Computed values

We ran DFT-HSE06 on MgHg2Se3 (Cmc21) and found that its atomic volume is 28 Å³ per atom.